| formula | space group | theory | E_mix (ref. Ba₃Al₂GeSi and Ba₃Ga₂GeSi, both C2/c) [meV per atom] |
|---|---|---|---|
| GaAlBa₃GeSi | Cc | MACE-MPA-0 (machine-learned potential) | -0.802 |
| Ba6Al3GaGe2Si2 | P1 | MACE-MPA-0 (machine-learned potential) | -0.202 |